Calculated properties

Q: What does r²SCAN-D4/SMD//B3LYP-D4 give for wet-chemical Si-Ge bond oxidation in native-oxide-capped SiGe (cluster model Si(OSiH3)2(GeH3)-GeH3) by aqueous HO2⁻ (3 more waters included explicitly, 1 mol dm⁻³ etchant, oxidation proceeds stepwise) (remark: this method missed its lab check; rough, as its top isn't a saddle; ωB97M-V's barriers for Ge and SiGe are far above those from measured etch rates)?
A: The log10 of the reaction rate per bond in 1/s from the Eyring equation at 25 °C with 1 M etchant is 6.7.

Q: What does ωB97M-V/C-PCM//B3LYP-D4 give for the oxidation of the Ga–N bond in the GaN cluster model GaCl2(H2O)-NH2 by Br2 in aqueous solution (3 more waters included explicitly, 1 mol dm⁻³ etchant, oxidation proceeds stepwise) (remark: this method missed its lab check; the change with temperature is unreliable; a lower path may exist; rough, as its top isn't a saddle; the metal has fewer neighbors than in many solids, so may react far more easily than its film; the metal may hold too few waters; ωB97M-V's barriers on metals are below measured ones)?
A: The log10 of the reaction rate per bond in 1/s from the Eyring equation at 80 °C with 1 M etchant is -1.0.

Q: What does r²SCAN-D4/SMD//B3LYP-D4 give for the aqueous cleavage of the Si-O bond of SiF3-OSO2OH (a cluster model of SiO2 in sulfuric acid) by water (helped by H3PO4) (3 extra explicit H2O, [etchant] = 1 M, associative pathway) (remark: this method missed its lab check; the change with temperature is unreliable; a lower path may exist)?
A: The log10 of the reaction rate per bond in 1/s from the Eyring equation at 80 °C with 1 M etchant is 8.4.

Q: What does LC-ωPBE-D3(BJ)/SMD//B3LYP-D4 give for Si-Si bond oxidation by H2O2 in water (silicon cluster model Si(SiH3)F2-SiH3) (6 more waters included explicitly, 1 mol dm⁻³ etchant, oxidation proceeds stepwise) (remark: this method missed its lab check; the change with temperature is unreliable)?
A: The log10 of the reaction rate per bond in 1/s from the Eyring equation at 80 °C with 1 M etchant is -1.3.

Q: What does LC-ωPBE-D3(BJ)/SMD//B3LYP-D4 give for the aqueous cleavage of the Si-H bond of Si(SiH3)(OH)2-H (a cluster model of silicon) by acid hydrolysis with H3O⁺ (3 further explicit waters, etchant at 1 mol/L, direct path with no adduct) (remark: this method missed its lab check; the change with temperature is unreliable; probably too high, as the hydronium must stay beside the bond)?
A: The log10 of the reaction rate per bond in 1/s from the Eyring equation at 80 °C with 1 M etchant is -5.8 and the log10 of the reaction rate per bond in 1/s from the Eyring equation at 160 °C with 1 M etchant is -4.1.

Task: estimate the LC-ωPBE-D3(BJ)/SMD//B3LYP-D4 result for the Si(OH)3-NHSi(NH2)3 + H2O reaction in aqueous solution (Si–N cleavage, silicon nitride cluster model) (neat H₂O, associative path, 3 added explicit H₂O) (remark: this method missed its lab check; the change with temperature is unreliable; ωB97M-V's Si-N barriers are far below those from measured etch rates).
Answer: log10 of the reaction rate per bond in 1/s from the Eyring equation for pure water at 80 °C 0.8 and log10 of the reaction rate per bond in 1/s from the Eyring equation for pure water at 160 °C 1.5

Task: estimate the PBE0-D3(BJ)/SMD//B3LYP-D4 result for the aqueous reaction of HF with the Si model cluster SiH3-SiH3 that cleaves its Si–Si bond (4 extra explicit H2O, [etchant] = 1 M, associative pathway) (remark: this method missed its lab check; the change with temperature is unreliable; a structure keeps a stray imaginary mode).
Answer: log10 of the reaction rate per bond in 1/s from the Eyring equation at 80 °C with 1 M etchant -3.7

Task: estimate the ωB97M-V/C-PCM//B3LYP-D4 result for wet-etch cleavage of the Si-O bond of Si(C6H5)(OH)2-OSiH3 by OH⁻ in water (cluster stand-in for a low-k film or silane monolayer) (3 extra explicit H2O, [etchant] = 1 M, associative pathway) (remark: this method missed its lab check; the change with temperature is unreliable).
Answer: log10 of the reaction rate per bond in 1/s from the Eyring equation at 80 °C with 1 M etchant 6.2